Calculated properties

| Crystal | System | Functional | Remark | Result |
|---|---|---|---|---|
| gaseous ZrCpBr2 | name: dibromo(cyclopentadienyl)zirconium | binary-encounter-Bethe (BEB) theory on G0W0 levels//ωB97X-D3(BJ) | not checked against measurements | electron-impact ionization rate coefficient (Maxwellian electrons, kT = 2 eV) 1.3e-15 m³/s; electron-impact ionization rate coefficient (Maxwellian electrons, kT = 3 eV) 8.3e-15 m³/s; electron-impact ionization rate coefficient (Maxwellian electrons, kT = 5 eV) 4.6e-14 m³/s; electron-impact ionization rate coefficient (Maxwellian electrons, kT = 10 eV) 2.1e-13 m³/s |
| gaseous SnMe3(dmae) | name: (2-dimethylaminoethoxo)trimethyltin | binary-encounter-Bethe (BEB) theory on G0W0 levels//ωB97X-D3(BJ) | not checked against measurements | electron-impact ionization rate coefficient (Maxwellian electrons, kT = 2 eV) 7.9e-16 m³/s; electron-impact ionization rate coefficient (Maxwellian electrons, kT = 3 eV) 6.2e-15 m³/s; electron-impact ionization rate coefficient (Maxwellian electrons, kT = 5 eV) 4e-14 m³/s; electron-impact ionization rate coefficient (Maxwellian electrons, kT = 10 eV) 2.1e-13 m³/s |
| gaseous V(NEtMe)4 | name: tetrakis(ethylmethylamido)vanadium | binary-encounter-Bethe (BEB) theory on Hartree-Fock orbitals with an ωB97M-V threshold | not checked against measurements | electron-impact ionization rate coefficient (Maxwellian electrons, kT = 2 eV) 1.3e-15 m³/s |
| gaseous Ir(SiH3)(CO)4 | name: tetracarbonyl(silyl)iridium | binary-encounter-Bethe (BEB) theory on G0W0 levels//ωB97X-D3(BJ) | not checked against measurements | electron-impact ionization rate coefficient (Maxwellian electrons, kT = 2 eV) 5.7e-16 m³/s; electron-impact ionization rate coefficient (Maxwellian electrons, kT = 3 eV) 4.3e-15 m³/s; electron-impact ionization rate coefficient (Maxwellian electrons, kT = 5 eV) 2.7e-14 m³/s; electron-impact ionization rate coefficient (Maxwellian electrons, kT = 10 eV) 1.4e-13 m³/s |
| gaseous TeBr | name: tellurium monobromide | binary-encounter-Bethe (BEB) theory on G0W0 levels//ωB97X-D3(BJ) | not checked against measurements | electron-impact ionization rate coefficient (Maxwellian electrons, kT = 2 eV) 7.2e-16 m³/s; electron-impact ionization rate coefficient (Maxwellian electrons, kT = 3 eV) 4.5e-15 m³/s; electron-impact ionization rate coefficient (Maxwellian electrons, kT = 5 eV) 2.3e-14 m³/s; electron-impact ionization rate coefficient (Maxwellian electrons, kT = 10 eV) 9.5e-14 m³/s |
| gaseous ReI5 | name: rhenium pentaiodide | binary-encounter-Bethe (BEB) theory on G0W0 levels//ωB97X-D3(BJ) | not checked against measurements | electron-impact ionization rate coefficient (Maxwellian electrons, kT = 2 eV) 2.5e-15 m³/s; electron-impact ionization rate coefficient (Maxwellian electrons, kT = 3 eV) 1.6e-14 m³/s; electron-impact ionization rate coefficient (Maxwellian electrons, kT = 5 eV) 8.2e-14 m³/s; electron-impact ionization rate coefficient (Maxwellian electrons, kT = 10 eV) 3.3e-13 m³/s |
| gaseous c-C3F6O | name: hexafluoropropylene oxide | binary-encounter-Bethe (BEB) theory on G0W0 levels//ωB97X-D3(BJ) | not checked against measurements | electron-impact ionization rate coefficient (Maxwellian electrons, kT = 2 eV) 2.7e-17 m³/s; electron-impact ionization rate coefficient (Maxwellian electrons, kT = 3 eV) 4.5e-16 m³/s; electron-impact ionization rate coefficient (Maxwellian electrons, kT = 5 eV) 5.4e-15 m³/s; electron-impact ionization rate coefficient (Maxwellian electrons, kT = 10 eV) 4.6e-14 m³/s |
| gaseous SnCl2(NMe2) | name: dichloro(dimethylamido)tin | binary-encounter-Bethe (BEB) theory on G0W0 levels//ωB97X-D3(BJ) | not checked against measurements | electron-impact ionization rate coefficient (Maxwellian electrons, kT = 2 eV) 7.2e-16 m³/s; electron-impact ionization rate coefficient (Maxwellian electrons, kT = 3 eV) 5.4e-15 m³/s; electron-impact ionization rate coefficient (Maxwellian electrons, kT = 5 eV) 3.2e-14 m³/s; electron-impact ionization rate coefficient (Maxwellian electrons, kT = 10 eV) 1.5e-13 m³/s |